Calculated properties

DFT-r2SCAN gives Al2Cu3Pd3 [Pmmm] an incompressibility of 169 GPa. DFT-r2SCAN gives AcUPO2 [Cmcm] a ΔE_hull of 0.0 meV/atom, an atomisation energy per atom of 6.56 eV per atom, a density of 9.08 g/cm3 and an E_form (SOC) of -2.966 eV per atom. DFT-r2SCAN predicts that BaMgPt2Sn [I-4m2] has a resistivity–mean free path product along the worst axis of 24.1 ×10⁻¹⁶ Ω m². DFT-r2SCAN gives Si2Te2Ti5 [Cmce] a DOS at EF with SOC of 0.44 per eV per atom.